* CaIrGaAl (No. 12): PBEsol bulk modulus 63 GPa
* RhNi₃Pt (No. 8): MACE-MPA-0 (machine-learned potential) bulk modulus 218 GPa
* Hf₃S₅Te (No. 157): PET-OMat-S+D3(BJ) (machine-learned potential) bulk modulus 34 GPa
* Mg₂Cu₃Ga (No. 194): SevenNet-l3i5 (machine-learned potential) bulk modulus 92 GPa
* La₂Pt₃AgSi₄ (No. 115): vdW-DF-cx bulk modulus 144 GPa
* HfTiZr₆Pd₄ (No. 107): r²SCAN bulk modulus 133 GPa
* Cs₃RbBr₄F₄ (No. 38): PET-MAD-S 1.6 (machine-learned potential) bulk modulus 21 GPa
* Ga₂Se₂Te (No. 109): SG4 bulk modulus 22 GPa